Simulation summary

- Zn2TeS (Pmc21): Stillinger-Weber (force field) ΔE_mix vs. P63mc ZnS and P63mc ZnTe 32.28 meV/atom